Calculated properties

formula & symmetry & case & measured & theory & remark & result \\
\hline
ScAsS & P4/nmm & neutral scandium-site vacancy, 48-atom cell, from the pure elements & - & DFT (PBEsol) & doubtful & defect formation enthalpy ΔH$_f$ 6.34 eV \\
Pd4Ni & - & (001) film, about 9 Å thick ({100} on the underlying cubic axes), with Li for the outermost Pd & - & DFT (r2SCAN) & - & total magnetic moment per atom 0.22 μ_B/atom \\
HfNbAg intermetallic & P4/nmm & - & - & OFR2 & - & computed bandgap energy 0.00 eV \\
Hf$_3$PdNiAuAl$_3$ & P3 & neutral hydrogen in an interstitial position, 27-atom cell & - & r2SCAN+SOC & - & mean density of states in a window of roughly ±0.4 eV centred on E$_F$ 0.435 states/eV per atom \\
Ti$_3$Mn$_8$Al intermetallic & P3m1 & - & - & DFT-LDA & - & mean density of states in a window of roughly ±0.4 eV centred on E$_F$ 1.152 states/eV per atom \\
MgZnBi intermetallic & - & neutral magnesium-on-bismuth antisite in a sheet, 24-atom cell & - & DFT (r2SCAN) & doubtful & work function 3.92 eV \\
Ba2YOsO6 & Fm-3m & Hf substituting for Y, 1 in 4 & - & DFT (r2SCAN) & not the ground state & total magnetization of the cell 11 Bohr magnetons \\
cesium chromium telluride Cs$_4$CrTe$_4$ & I$\bar{4}$2m & - & - & hybrid DFT (HSE06) & - & total magnetic moment per atom 0.22 μ_B/atom \\
magnesium cadmium tin telluride MgCdSn$_8$Te$_{10}$ & P4/m & - & - & DFT-LDA & doubtful: it includes the strain energy of another functional's geometry & formation energy referenced to the I4/m phases of CdSn$_4$Te$_5$ and MgSn$_4$Te$_5$ 0.504 meV/atom \\
Ga$_6$Te$_4$SeS & Cm & - & - & N12 & - & computed lowest direct bandgap 1.034 eV \\
hafnium iron boride HfFeB$_4$ & Cmmm & - & - & PBEsol+DMFT & - & largest persistent d-electron local moment in the paramagnet 0.220 Bohr magnetons; maximum short-time (τ = 0) d-shell moment 1.665 Bohr magnetons \\
SrPdNiGa$_5$ intermetallic & Imm2 & (010) face, 14.2 Å film & - & DFT (r2SCAN) & - & work function 3.93 eV \\
NaH$_3$O$_2$ & Pbca & neutral hydrogen-site vacancy (site 3 of 3), 48-atom cell, from the pure elements & - & r2SCAN-L & doubtful: it includes the strain energy of another functional's geometry & defect formation enthalpy ΔH$_f$ 2.82 eV \\
manganese platinum germanide MnPtGe & P$\bar{6}$m2 & (11$\bar{2}$0) face, 4.2 Å film & - & DFT (PBEsol) & - & mean density of states in a window of roughly ±0.2 eV centred on E$_F$ 0.666 states/eV per atom; spin polarization near the Fermi level -35.57 %; largest local magnetic moment (spin contribution) 3.814 Bohr magnetons \\
Si & P2$_1$/m & (001) face, 15.7 Å film, hydrogen-capped & bulk Si (α): band gap 1.1 eV & hybrid DFT (HSE06) & - & computed bandgap energy 0.88 eV \\
SrZn2 & P6/mmm & In substituting for Zn, 1 in 24 & - & DFT (PBEsol) & - & substitutional energy -0.30 eV \\